clean Ru(0001), tetrakis(dimethylamido)hafnium adsorbed on a full inhibitor layer of benzenethiol (bound by PhSH → C6H5S* + ½ H2; 1.9 per nm²), 1.57 nm² cell, gas at 10 Pa | transition-state theory on r2SCAN+rVV10 (remark: not checked against measurements; with estimated vibrations) | log10 of the equilibrium fractional coverage by the intact molecule at 250 °C, ignoring reactions: -7.4
amorphous SiO2 with 4.1 OH per 100 Å² of surface, reaction O-[C3H9Si]* + Co(iPr-amd)2 → O-Co(iPr-amd)* + [C3H9Si]iPr-amd (Co(iPr-amd)2 = bis(N,N'-diisopropylacetamidinato)cobalt) at a full inhibitor layer of (dimethylamino)trimethylsilane (bound by SiMe3(NMe2) + H* → SiC3H9* + C2H7N; 2.8 per nm²), less one molecule per cell,, 1.45 nm² cell | r2SCAN+rVV10 (remark: not checked against measurements; one patch of a glass that a learned potential made; the slab has a lower form) | E(adsorbed products) − E(separated reactants): 1.63 eV
amorphous HfO2 slab terminated by 6.7 F per nm², reaction MoO2Cl2 → MoO2Cl* + Cl* at a full inhibitor layer of butanethiol (bound by BuSH + F* → C4H9S* + HF; 4.2 per nm²), less one molecule per cell,, 1.19 nm² cell | HSE06-D3(BJ)//r2SCAN+rVV10 (remark: not checked against measurements; one patch of a glass that a learned potential made; other bonds change too; the slab has a lower form) | E(adsorbed products) − E(separated reactants): -1.11 eV
clean (110) surface of RuO2, tetrakis(dimethylamido)hafnium adsorbed, 1.18 nm² cell | RPBE//r2SCAN+rVV10 (remark: not checked against measurements; its electronic state is in doubt; r2SCAN+rVV10's magnetism here may be an artefact) | non-dissociative adsorption energy (negative if bound): -0.24 eV
bare W(110), tris(dimethylamino)silane adsorbed on a full inhibitor layer of butanethiol (bound by BuSH → C4H9S* + ½ H2; 6.1 per nm²), less one molecule per cell,, 1.48 nm² cell | transition-state theory on optB88-vdW//r2SCAN+rVV10 (remark: not checked against measurements; the reference layer relaxed to a lower form; with estimated vibrations) | log10(k_des/s⁻¹) for molecular desorption at 150 °C: 10.6 | log10(k_des/s⁻¹) for molecular desorption at 250 °C: 12.1 | log10(k_des/s⁻¹) for molecular desorption at 350 °C: 13.1
TiN(111), with a full layer of O in the places of the next N, and H on one O in three, carrying the product of O-H* + Ru(acac)2(CO)2 → O-Ru(acac)(CO)2* + Hacac, H2 adsorbed, 1.62 nm² cell | RPBE//r2SCAN+rVV10 (remark: not checked against measurements; the precursor's own reaction is doubtful) | non-dissociative adsorption energy (negative if bound): 0.07 eV
clean Cu(111), reaction AlEt3 → AlEt2* + Et* (AlEt3 = triethylaluminium) at a full inhibitor layer of butanethiol (bound by BuSH → C4H9S* + ½ H2; 6.1 per nm²), 1.48 nm² cell, gas at 10 Pa | transition-state theory on rev-vdW-DF2//r2SCAN+rVV10 (remark: not checked against measurements; a higher saddle may lie on the way; a surface atom is drawn up, over an unknown barrier; an inhibitor lifts off the surface, over an unknown barrier; from a constrained structure, not a true saddle; includes a rearrangement of the surface; the inhibitors move aside, over an unknown barrier; the top may be a constrained point on the way into the layer; with estimated vibrations) | log10 of the rate constant from the adsorbed state in s⁻¹ at 250 °C: -8.1
amorphous Al2O3 with 7.2 OH per nm², carrying the product of O-H* + CoCp(CO)2 → O-Co(CO)2* + CpH, reaction Co(CO)2* + H2 → CoH(CO)2* + H* (with that H on an atom that held the fragment), 1.11 nm² cell, gas at 10 Pa | transition-state theory on r2SCAN+rVV10 (remark: not checked against measurements; one patch of a glass that a learned potential made; the slab has a lower form; with estimated vibrations) | log10 of the pre-exponential factor for the reaction from the adsorbed state in s⁻¹ at 250 °C: 10.8 | log10 of the rate constant from the adsorbed state in s⁻¹ at 250 °C: 2.7